r2SCAN meta-GGA gives rhenium on the hafnium site (Re_Hf) in monoclinic hafnium oxide (P2_1/c, monoclinic) (net magnetization 0 μB (q = -3), 1 μB (q = -4), metastable geometry for q = -3) (remark: one charge is never the lowest (negative U); a lower electronic state was found; the host also self-traps holes; such values missed their lab check) a FWHM at 0 K of the luminescence from hole capture by a centre of charge -4 of 0.48 eV. HISS gives zinc on a lattice site next to lithium at an interstitial site (Zn_Si–Li_i) in silicon-I (spin state with total moment 1 μB for defect charge 0 and 0 μB for defect charge -1) (remark: such values missed their lab check) an emission linewidth at 0 K for electron capture by the 0 charge state of 0.18 eV. HSE06 hybrid DFT gives a nitrogen–silicon divacancy (V_N–V_Si) in beta-silicon nitride (N site, CN = 3 (Si), d_avg = 1.74 Å, M = 1 μB (q = 0), 0 μB (q = -1), metastable at q = 0) (remark: such values missed their lab check) an emission linewidth at 0 K for electron capture by the 0 charge state of 0.67 eV. HISS gives calcium on the gallium site next to hydrogen at an interstitial site (Ca_Ga–H_i) in hexagonal gallium nitride (spin state with total moment 1 μB for defect charge +1 and 0 μB for defect charge 0) (remark: such values missed their lab check) an emission linewidth at 0 K for electron capture by the +1 charge state of 0.44 eV. r2SCAN meta-GGA gives platinum on the silicon site (Pt_Si) in 4H-silicon carbide (P6_3mc, hexagonal) (at a hexagonal (h) Si lattice site, total spin moment 0 μB in the +2 charge state and 1 μB in the +1 charge state) (remark: such values missed their lab check) an emission linewidth at 0 K for electron capture by the +2 charge state of 0.34 eV.